First-principles data

Co-In-Sn compound CoInSn4 (P4/mmm, no. 123)
functional: LAK
atomic volume: 26 A^3/atom

YInSc2Te2 (yttrium indium scandium telluride) (P4mm, no. 99), (001) plane strained biaxially by +0.8%
functional: HISS+SOC
near-Fermi-level density of states (DOS, window half-width ≈ 0.2 eV): 0.534 states/eV per atom
energy relative to the unstrained structure: 0.753 meV/atom
average in-plane stress (tensile positive): 0.709 GPa

BaLaH5 (C2/c)
functional: HSE
atomic volume: 16 A^3/atom

Ta6CN2 (P-31m, no. 162)
functional: BLYP
formation enthalpy: -0.9 eV atom⁻¹

C15 NbCr2
functional: PBEsol+DMFT
largest long-lived d-shell local moment in the paramagnetic state: 0.244 Bohr magnetons
instantaneous d-shell moment (maximum over sites): 2.008 Bohr magnetons
effective mass enhancement: 1.262

Hf3TiSe5Te3 (P3m1, no. 156)
functional: r2SCAN+rVV10
a-axis lattice constant: 3.773 angstrom
c lattice constant: 25.69 angstrom
ρ: 7.134 g/cm3
mean distance to the closest neighbouring atom: 2.710 angstrom
shortest bond length from Hf to its first coordination sphere: 2.672 angstrom
longest Hf bond length in the first coordination shell: 2.850 angstrom

Fe-Ir-Rh-Au compound Fe6Ir2RhAu3 (C2/m, no. 12)
functional: vdW-DF-cx
near-Fermi-level density of states (DOS, window half-width ≈ 0.4 eV): 0.871 states/eV per atom
spin polarization near the Fermi level: -35.17 %
maximum spin magnetic moment on a single atom: 2.932 Bohr magnetons

LiO (lithium oxide) (P-62m, no. 189), +3% strain applied along the [1-100] axis
functional: optB88-vdW
energy relative to the unstrained structure: 3.382 meV/atom
uniaxial normal stress (compression negative): 4.247 GPa

LiYS2 (lithium yttrium sulfide) (I4_1/amd, no. 141), (001) plane strained biaxially by +0.8%
functional: GGA-PBEsol
lowest ω_opt(Γ) (< 0 if imaginary): 104.9 1/cm
one-third of the trace of the high-frequency dielectric tensor: 6.290
directionally averaged long-wavelength refractive index: 2.508
linear birefringence (e-ray index minus o-ray index): -0.045

Ti3Te (titanium telluride) (Pm-3n, no. 223)
functional: SCAN+rVV10
near-Fermi-level density of states (DOS, window half-width ≈ 0.2 eV): 1.419 states/eV per atom

SiGe9 (I-4m2, no. 119), +0.8% strain applied along the [110] axis
functional: LDA
atomic volume: 22 A^3/atom

Al4C2SSe (I-4, no. 82), [100], [001] shear strain component = +3.6%
functional: r²SCAN
remark: without LO-TO splitting
highest Γ-point phonon frequency: 763 1/cm

SrCa3O4 (Pm-3m)
functional: r2SCAN+D3(BJ)-ATM
atomic volume: 15 A^3/atom

NaCuHgSiS4 (I-4)
functional: HSE
calculated band gap: 1.8 eV

Zn4Hg3S6Se (R3m, no. 160), under 1 GPa pressure
functional: Stillinger-Weber (force field)
lowest ω_opt(Γ) (< 0 if imaginary): 26.76 1/cm

HfTiO4 (hafnium titanium oxide) (I4_1md, no. 109)
functional: r²SCAN
ρ: 7.000 g/cm3
mean distance to the closest neighbouring atom: 1.970 angstrom
a-axis lattice constant: 6.678 angstrom
c lattice constant: 6.177 angstrom
mean distance between the hafnium site and the 6 closest atoms: 2.073 angstrom
observed: HfTiO4 (Pbcn): density 7.21 g/cm³

NbMo3 (P4/mmm)
functional: GGA-PBEsol
remark: without LO-TO splitting
highest Γ-point phonon frequency: 274 1/cm

NiAs-type AlAs (P6_3/mmc, no. 194), -1% strain applied along the [0001] axis
functional: HSE
lowest ω_opt(Γ) (< 0 if imaginary): 169.2 1/cm

VWN (vanadium tungsten nitride) (Imma, no. 74)
functional: GGA-PBEsol
formation enthalpy: -0.7 eV atom⁻¹

Cs3OI (Pm-3m, no. 221), in the Rb3OI lattice
functional: GGA-PBEsol
remark: without LO-TO splitting
highest Γ-point phonon frequency: 123 1/cm

Ga2O (P63mc)
functional: HSE
atomic volume: 18 A^3/atom

HgF2 (mercury fluoride) (Pnma, no. 62), under uniaxial strain of +3% in the [100] direction, other dimensions fixed
functional: TASK
calculated band gap: 2.3 eV

Zr3TiS8 (R-3m), at 2 GPa
functional: r2SCAN+D3(BJ)
remark: without LO-TO splitting
highest Γ-point phonon frequency: 350 1/cm

ZnIn4As4S (R3m, no. 160)
functional: rev-vdW-DF2
atomic volume: 28 A^3/atom

Sb2Se2Te (R-3m, no. 166), [11-20], [0001] shear strain component = +1.5%
functional: MACE-MPA-0+D3(BJ) (machine-learned potential)
lowest ω_opt(Γ) (< 0 if imaginary): 59.74 1/cm

PbB2Se3S (C2, no. 5)
functional: SCAN
directional harmonic mean hole mass ⟨1/m_h*⟩⁻¹: 0.485 m₀

YGaCO (R-3m, no. 166)
functional: LDA
atomic volume: 13 A^3/atom

Mg-Ca-Pt-Al compound MgCaPt2Al2 (P-3m1, no. 164)
functional: GGA-PBEsol
formation enthalpy: -0.9 eV atom⁻¹

InGaSSe (Cm)
functional: MACE-MPA-0+D3(BJ) (machine-learned potential)
lowest ω_opt(Γ) (< 0 if imaginary): 74.49 1/cm

AuAsS (Cm)
functional: optB88-vdW
remark: without LO-TO splitting
highest Γ-point phonon frequency: 279 1/cm

Nb-W-Mo compound Nb4WMo3 (P4/mmm, no. 123)
functional: r²SCAN
e-ph resistivity at 300 K (I ∥ ab): 4.670 μΩ cm
c-axis ρ_e-ph at 300 K: 5.543 μΩ cm
electron-phonon coupling strength λ: 0.287
mean free path of electrons at 300 K: 14.89 nm

Hf2Zr2As (P-3m1)
functional: rMS-RPBEl
atomic volume: 22 A^3/atom